When Ni2Ti (Cmcm) (+2% uniaxial strain along [010]) is calculated with PBEsol (remark: doubtful: the average over energy may be far from the value at the Fermi level itself, and can even change the other way), the density of states within about 0.2 eV of the Fermi level is 0.890 states/eV per atom.

When CNb2Zn (P6_3/mmc) (-1% biaxial strain in the (10-10) plane) is calculated with WC, the density of states within about 0.2 eV of the Fermi level is 0.382 states/eV per atom, the energy relative to the unstrained cell is 2.750 meV/atom and the mean in-plane stress, positive in tension is -3.058 GPa.

We ran LDA on Al4Cu2IrNi (Pmmm) and found that its density of states within about 0.2 eV of the Fermi level is 0.331 states/eV per atom.

We ran PBEsol on AlMg2Zr2 (I4/mmm) and found that its density of states within about 0.2 eV of the Fermi level is 0.603 states/eV per atom, its shear modulus (Hill average) is 38.69 GPa, its Young's modulus (Hill average) is 97.99 GPa, its elastic constant C11 is 111.1 GPa, its elastic constant C12 is 64.42 GPa and its elastic constant C13 is 41.52 GPa.

We ran PBEsol on CuGe2Sb3 (Imm2) and found that its density of states within about 0.2 eV of the Fermi level is 0.165 states/eV per atom, its shear modulus (Hill average) is 24.88 GPa, its Young's modulus (Hill average) is 65.12 GPa, its Poisson's ratio (Hill average) is 0.309, its longitudinal speed of sound in a polycrystal is 3.936 km/s and its transverse speed of sound in a polycrystal is 2.071 km/s.

When TiNiSi (C2/m) is calculated with r2SCAN, the density of states within about 0.2 eV of the Fermi level is 0.679 states/eV per atom, the Drude plasma energy (mean over directions) is 3.364 eV and the resistivity times mean free path, ρλ (mean over directions) is 13.00 10⁻¹⁶ Ω m².

We ran HSE06 on Ti3Pt4 (I4/mmm) (-1.6% uniaxial strain along [100]) and found that its density of states within about 0.2 eV of the Fermi level is 0.505 states/eV per atom, its energy relative to the unstrained cell is 1.434 meV/atom and its uniaxial stress, positive in tension is -1.683 GPa.

We ran MS2 on CuGe (P6_3/mmc) and found that its density of states within about 0.2 eV of the Fermi level is 0.331 states/eV per atom.